Simulation summary

Cu4TeSe5 in I4/m by SevenNet-l3i5 (machine-learned potential) -> single-crystal elastic constant C44 18.10 GPa, Hill-averaged Poisson ratio 0.351, polycrystalline longitudinal elastic wave velocity v$_{l}$ 4.030 km/s, S-wave velocity of the polycrystalline material 1.932 km/s, θ$_{D}$ from the mean sound velocity 243.7 K
Ga$_{3}$Al$_{4}$P$_{6}$Bi in R3m by PET-MAD-S 1.6 (machine-learned potential) -> single-crystal elastic constant C44 36.52 GPa, Hill-averaged Poisson ratio 0.266, polycrystalline longitudinal elastic wave velocity v$_{l}$ 5.712 km/s, S-wave velocity of the polycrystalline material 3.224 km/s, θ$_{D}$ from the mean sound velocity 382.3 K
HfRhBi in F-43m by LDA -> single-crystal elastic constant C44 57.42 GPa, Hill-averaged Poisson ratio 0.328, polycrystalline longitudinal elastic wave velocity v$_{l}$ 4.184 km/s, S-wave velocity of the polycrystalline material 2.117 km/s, θ$_{D}$ from the mean sound velocity 256.7 K
Yb$_{2}$BiTe (ytterbium bismuth telluride) in R$\bar{3}$m by SevenNet-l3i5 (machine-learned potential) -> single-crystal elastic constant C44 17.96 GPa, Hill-averaged Poisson ratio 0.371, polycrystalline longitudinal elastic wave velocity v$_{l}$ 2.275 km/s, S-wave velocity of the polycrystalline material 1.031 km/s, θ$_{D}$ from the mean sound velocity 107.7 K
Cs$_{2}$LaAgI$_{6}$ (cesium lanthanum silver iodide) in P$\bar{3}$m1 by HSE06 -> single-crystal elastic constant C44 -1.87 GPa
Sn$_{2}$Pb$_{5}$Si (tin lead silicide) in R3m by PET-OMat-S (machine-learned potential) -> single-crystal elastic constant C44 9.53 GPa, frequency of the highest optical mode at Γ in the computed cell 252.6 cm-1, Hill-averaged Poisson ratio 0.351, polycrystalline longitudinal elastic wave velocity v$_{l}$ 2.533 km/s, S-wave velocity of the polycrystalline material 1.213 km/s, θ$_{D}$ from the mean sound velocity 120.2 K
Ba$_{2}$SrNBi in P4/mmm by PBEsol -> single-crystal elastic constant C44 34.20 GPa, Hill-averaged Poisson ratio 0.212, polycrystalline longitudinal elastic wave velocity v$_{l}$ 3.604 km/s, S-wave velocity of the polycrystalline material 2.178 km/s, θ$_{D}$ from the mean sound velocity 227.8 K
In4AlBi5 in I-4 by SevenNet-0 (machine-learned potential) -> single-crystal elastic constant C44 12.52 GPa, frequency of the highest optical mode at Γ in the computed cell 219.9 cm-1, Hill-averaged Poisson ratio 0.354, polycrystalline longitudinal elastic wave velocity v$_{l}$ 2.645 km/s, S-wave velocity of the polycrystalline material 1.258 km/s, θ$_{D}$ from the mean sound velocity 124.0 K